Calculated properties

At the r²SCAN+rVV10 level, C₆H₈O₂ (C2/m) shows an average Bader volume per C atom of 7.8 Å3, an average Bader volume per H atom of 6.1 Å3 and an average Bader volume per O atom of 13.6 Å3.

According to DFT (r2SCAN), Li4Nd3Ge4 (Immm) has an average Bader volume per Li atom of 3.5 Å3, an average Bader volume per Nd atom of 22.3 Å3 and an average Bader volume per Ge atom of 35.5 Å3.

According to DFT (r2SCAN), SrLaAgAu (Amm2) has an average Bader volume per Sr atom of 20.7 Å3, an average Bader volume per La atom of 26.4 Å3, an average Bader volume per Ag atom of 33.4 Å3 and an average Bader volume per Au atom of 35.5 Å3.

According to r²SCAN+U, Ca₈Mn₅Ti₃O₂₃ (Pmm2) has an average Bader volume per Ca atom of 11.8 Å3, an average Bader volume per Mn atom of 6.8 Å3, an average Bader volume per Ti atom of 7.1 Å3 and an average Bader volume per O atom of 12.6 Å3.